| compound | symmetry | case | functional | calculated widest gap near the Fermi level [eV] | calculated gap between filled and empty levels [eV] | net spin moment of the cell [μB] | largest spin moment on one atom [μB] |
|---|---|---|---|---|---|---|---|
| RhNaRb2Br6 | P-3m1 | neutral Br-site vacancy, 30-site supercell | DD-PBE0 | 3.587 | 3.587 | 1 | 0.800 |